Computed values

Task: estimate the r2SCAN molecular dynamics result for one impact of a neutral 50 eV Kr atom on dimerized Si(100) (2×1) with a single Cl chemisorbed on every dimer atom (incident along the normal, on a line that passes 1.91 Å from Si 1.2 Å below the top and 0.14 Å from Si 2.5 Å below the top, slab at 0 K, depths below the host's highest atom, negative above it) (remark: one trajectory, not a mean).
Answer: kinetic energy carried by the projectile 796.2 fs into the trajectory 2.08 eV